{"formula": "AgCdIn", "sg": "Fmmm", "xc": "DFT-LDA", "lowest zone-center optical phonon frequency (negative if imaginary) [cm^-1]": 49.24}
{"formula": "CrTi3ZrN5", "sg": "I4mm", "xc": "hybrid DFT (HSE06)", "maximum local spin moment [Bohr magnetons]": 2.415}
{"formula": "2H-MoSe2", "case": "Sb atom occupying a Mo lattice site, site fraction 1/8", "xc": "hybrid DFT (HSE06)", "net magnetic moment of the simulation cell (spin only) [Bohr magnetons]": 1, "maximum local spin moment [Bohr magnetons]": 0.375}
{"formula": "rocksalt PbTe", "case": "(110)-oriented surface, slab thickness = 11.6 Å", "xc": "MS2", "IP [eV]": 4.73, "experiment": "PbTe (Fm-3m): ionisation energy 5 eV (sum of gap and electron affinity)"}
{"formula": "ScZnInO4", "sg": "R3m", "case": "neutral interstitial Zn, 28-site supercell, all Δμ = 0 relative to the elemental phases", "xc": "DFT (PBEsol)", "ΔE_f [eV]": 3.27}
{"formula": "LiNiP2O7", "sg": "C2", "case": "neutral Li-on-P antisite, 33-atom cell", "xc": "DFT (r2SCAN)", "average outward displacement of the defect's nearest neighbors [Å]": 0.350, "largest displacement magnitude among host-lattice atoms [Å]": 0.833}
{"formula": "Ni2ZnGa", "case": "(110) slab, about 8 Å thick, with indium in place of the outermost gallium", "xc": "DFT-LDA", "WF [eV]": 4.50}
{"formula": "Sc4InAl2GaN8", "sg": "P2/m", "case": "Si substituting for Al, 1 in 4", "xc": "DFT (PBEsol)", "substitution energy E_sub [eV]": 1.63}
{"formula": "In3P2As", "sg": "P3m1", "xc": "DFT (PBEsol)", "length of lattice vector a [Å]": 4.206, "unit cell dimension c [Å]": 10.30, "density [g/cm^3]": 5.063, "mean distance to the closest neighbouring atom [Å]": 2.559, "minimum nearest-neighbour distance [Å]": 2.545}
{"formula": "VN", "sg": "F-43m", "case": "(110) surface, 4.6 Å film", "xc": "MACE-MPA-0 (machine-learned potential)", "surface energy γ [J/m²]": 1.22}
{"formula": "Rb2SnBr4Cl2", "sg": "I4/mmm", "xc": "DFT (PBEsol)", "E_form [eV atom⁻¹]": -1.42}
{"formula": "Ti3MoN2", "sg": "Imm2", "xc": "optB88-vdW", "remark": "doubtful: it includes the strain energy of another functional's geometry", "E_form [eV atom⁻¹]": -1.22}